Calculations on a nanosheet of monoclinic molybdenum sulfoselenide (space group Pm) (2 layers) with PBE+D3(BJ) yield a mean distance to the nearest neighbour of 2.441 Å, a height between the outermost atoms of 9.603 Å and a mean spacing of the layers of 6.216 Å.
With GGA-PBEsol, we obtain for the (001) surface of PtNi2 (space group P2/m) (18.8 Å film) a mean distance to the nearest neighbour of 2.506 Å, a distance between the film's outermost nuclei of 16.65 Å and a shortest distance between two atoms of 2.473 Å.
Calculations on the (11-20) surface of HgZn4S5 (space group R3m) (7.7 Å film) with GGA-PBEsol yield a mean distance to the nearest neighbour of 2.291 Å, a distance between the film's outermost nuclei of 6.808 Å and a shortest distance between two atoms of 2.249 Å.
Calculations on the rhombohedral GeSi3C3Sn(11-20) surface (space group R3m) (6.7 Å film) with GGA-PBEsol yield a mean distance to the nearest neighbour of 1.937 Å, a distance between the film's outermost nuclei of 6.997 Å and a shortest distance between two atoms of 1.780 Å.
With GGA-PBEsol, we obtain for the orthorhombic HfTi2CN2(010) surface (space group Imm2) (8.7 Å film) a mean distance to the nearest neighbour of 2.077 Å, a distance between the film's outermost nuclei of 6.611 Å and a shortest distance between two atoms of 1.987 Å.
With GGA-PBE, we obtain for the cubic nickel diarsenide(001) surface (11.6 Å film) a mean distance to the nearest neighbour of 2.332 Å, a distance between the film's outermost nuclei of 9.555 Å and a shortest distance between two atoms of 2.291 Å.
Calculations on a nanosheet of 2H-stannic sulfide (5 layers) with PBE+D3(BJ) yield a mean distance to the nearest neighbour of 2.580 Å, a height between the outermost atoms of 26.22 Å and a mean spacing of the layers of 5.814 Å.
With GGA-PBEsol, we obtain for a thin (100)-oriented layer of Zn2MgTe3 (about 11 Å thick ({110} on the underlying cubic axes), with Se for the outermost Te) a mean distance to the nearest neighbour of 2.532 Å, a height between the outermost atoms of 8.677 Å and a distance from a replaced site to the nearest atom of the rest of the film of 2.422 Å.
Calculations on the cubic lithium aluminum tetrafluoride(110) surface (space group P-43m) (11.7 Å film) with GGA-PBEsol yield a mean distance to the nearest neighbour of 1.719 Å, a distance between the film's outermost nuclei of 11.60 Å and a shortest distance between two atoms of 1.661 Å.
Calculations on a nanosheet of monoclinic VTiS4 (space group P2/m) (2 layers) with PBE+D3(BJ) yield a mean distance to the nearest neighbour of 2.365 Å, a height between the outermost atoms of 8.543 Å and a mean spacing of the layers of 5.592 Å.
With GGA-PBE, we obtain for a thin (11-20)-oriented layer of AuPd (about 7 Å thick ({110} on the underlying cubic axes), with Ni for the outermost Pd) a mean distance to the nearest neighbour of 2.652 Å, a height between the outermost atoms of 5.685 Å and a distance from a replaced site to the nearest atom of the rest of the film of 2.496 Å.
Calculations on the (11-20) surface of alpha-NiS (space group P63/mmc) (3.4 Å film) with r²SCAN yield a mean distance to the nearest neighbour of 2.211 Å, a distance between the film's outermost nuclei of 2.004 Å and a shortest distance between two atoms of 2.211 Å.
With GGA-PBE, we obtain for the rhombohedral Al2NP(11-20) surface (space group R3m) (3.4 Å film) a mean distance to the nearest neighbour of 1.934 Å, a distance between the film's outermost nuclei of 2.657 Å and a shortest distance between two atoms of 1.808 Å.
Calculations on the tetragonal sodium iron arsenide(100) surface (space group P4/nmm) (3.9 Å film) with GGA-PBEsol (remark: doubtful) yield a mean distance to the nearest neighbour of 2.418 Å, a distance between the film's outermost nuclei of 2.616 Å and a shortest distance between two atoms of 2.227 Å.
With GGA-PBE, we obtain for the (110) surface of CoPt2Ni (space group Pmmm) (4.4 Å film) a mean distance to the nearest neighbour of 2.564 Å, a distance between the film's outermost nuclei of 2.200 Å and a shortest distance between two atoms of 2.520 Å.
With r²SCAN+D3(BJ), we obtain for a nanosheet of δ-gallium monoselenide (2 layers) a mean distance to the nearest neighbour of 2.446 Å, a height between the outermost atoms of 12.80 Å and a mean spacing of the layers of 8.053 Å.
Calculations on the trigonal Sn3SeTe2(11-20) surface (space group P-3m1) (4.4 Å film) with GGA-PBEsol yield a mean distance to the nearest neighbour of 2.830 Å, a distance between the film's outermost nuclei of 2.094 Å and a shortest distance between two atoms of 2.734 Å.
With GGA-PBE, we obtain for the scheelite calcium wolframate(001) surface (11.5 Å film) a mean distance to the nearest neighbour of 1.906 Å, a distance between the film's outermost nuclei of 10.56 Å and a shortest distance between two atoms of 1.781 Å.
Calculations on the tetragonal HfTiCN(110) surface (space group P4/mmm) (6.7 Å film) with GGA-PBEsol yield a mean distance to the nearest neighbour of 2.142 Å, a distance between the film's outermost nuclei of 4.548 Å and a shortest distance between two atoms of 2.021 Å.
Calculations on the (11-20) surface of Ga3PAsSb (space group P3m1) (6.1 Å film) with GGA-PBEsol yield a mean distance to the nearest neighbour of 2.430 Å, a distance between the film's outermost nuclei of 4.936 Å and a shortest distance between two atoms of 2.326 Å.
Calculations on the monoclinic Co6Ru(100) surface (space group C2/m) (11.7 Å film) with GGA-PBEsol yield a mean distance to the nearest neighbour of 2.415 Å, a distance between the film's outermost nuclei of 10.93 Å and a shortest distance between two atoms of 2.384 Å.
With GGA-PBEsol, we obtain for the trigonal lithium calcium aluminium fluoride(11-20) surface (space group P312) (5.0 Å film) a mean distance to the nearest neighbour of 1.796 Å, a distance between the film's outermost nuclei of 4.519 Å and a shortest distance between two atoms of 1.735 Å.
Calculations on a thin (110)-oriented layer of RhNb (about 8 Å thick, with Co for the outermost Rh) with GGA-PBEsol yield a mean distance to the nearest neighbour of 2.623 Å, a height between the outermost atoms of 5.877 Å and a distance from a replaced site to the nearest atom of the rest of the film of 2.578 Å.
Calculations on the C54-titanium disilicide(010) surface (6.1 Å film) with GGA-PBEsol yield a mean distance to the nearest neighbour of 2.507 Å, a distance between the film's outermost nuclei of 5.159 Å and a shortest distance between two atoms of 2.476 Å.